Simulation summary

the transition state of the gas-phase ligand exchange Rh(hfac)(CO)2 + Zn(C2H5)2 → Rh(C2H5)(CO)2 + Zn(C2H5)(hfac), singlet path; hfac: hexafluoroacetylacetonate / ωB97X-D3(BJ) / interatomic distance R(Zn-O) of the incipient bond 3.31 Å / Mayer bond order of the forming Zn-O bond 0.00